{"compound": "NiZn3", "space_group": "I4/mmm", "system": "(112) surface, no spin", "method": "r²SCAN", "work function Φ [eV]": 4.72}
{"compound": "YPd6Sn (110)", "space_group": "Fm-3m", "method": "r²SCAN", "work function Φ [eV]": 4.06}